Crystal; Functional; Remark; [001] diffusion activation energy, migration plus any defect formation [eV]; [12̄0] diffusion activation energy, migration plus any defect formation [eV]; Activation energy in the easiest direction minus the bulk value [eV]; Activation energy of the triple product sδD_gb minus that of bulk diffusion (easiest direction) [eV]
grain boundary diffusion of Al along the Σ5 (210)[001] symmetric tilt grain boundary in fcc Cu; r²SCAN; this method missed its lab check; 0.90; 0.90; -0.99; -1.15